When Ga2SeS2 in Imm2 is calculated with r2SCAN+rVV10, the total magnetic moment per atom is 0.00 μB/atom.
We ran DFT-r2SCAN on cubic LiLaMgIn in F-43m, No. 216 and found that its total magnetic moment per atom is 0.00 μB/atom.